Computed values

With DFT (PBE), we obtain for N5Ta4Zr (P-6m2) (at the lattice parameters of Ta4NbN5) a near-Fermi-level density of states (DOS, window half-width ≈ 0.2 eV) of 0.219 states/eV per atom. With DFT (PBEsol), we obtain for C4Nb3Zr3 (P3m1) (at p = 5 GPa) a near-Fermi-level density of states (DOS, window half-width ≈ 0.2 eV) of 0.499 states/eV per atom. Calculations on KTi2CP (P4mm) (-2.25% biaxial strain in the (110) plane) with DFT (PBEsol) (remark: doubtful) yield a near-Fermi-level density of states (DOS, window half-width ≈ 0.2 eV) of 0.342 states/eV per atom. With DFT (PBEsol), we obtain for In3La (Pm-3m) (remark: doubtful: the k-mesh, or the interpolation on it, may be too coarse) a near-Fermi-level density of states (DOS, window half-width ≈ 0.2 eV) of 0.526 states/eV per atom and a mean Fermi velocity ⟨v_F⟩ of 5.936 10⁵ m/s. With r2SCAN meta-GGA, we obtain for BiFe2O6Sc (R3) a near-Fermi-level density of states (DOS, window half-width ≈ 0.2 eV) of 0.558 states/eV per atom, a spin polarisation near the Fermi level of -28.04 % and a maximum site-projected spin moment of 3.827 μ_B. With WC, we obtain for CoFe4Ni3 (I4/mmm) (+3% axial strain in the [001] direction) a near-Fermi-level density of states (DOS, window half-width ≈ 0.2 eV) of 0.847 states/eV per atom, a spin polarisation near the Fermi level of -41.08 % and a maximum site-projected spin moment of 2.536 μ_B. Calculations on In (Im-3m) with r2SCAN+D3(BJ) (remark: doubtful: the k-mesh, or the interpolation on it, may be too coarse) yield a near-Fermi-level density of states (DOS, window half-width ≈ 0.2 eV) of 0.430 states/eV per atom and a mean Fermi velocity ⟨v_F⟩ of 16.30 10⁵ m/s. Calculations on HfZrCN (R3m) (-1.2% biaxial strain in the (10-10) plane) with DFT (PBEsol) yield a near-Fermi-level density of states (DOS, window half-width ≈ 0.2 eV) of 0.237 states/eV per atom, a mean Fermi velocity ⟨v_F⟩ of 8.609 10⁵ m/s, a strain energy of 6.323 meV per atom and a ⟨σ_∥⟩ (tension positive) of -7.028 GPa.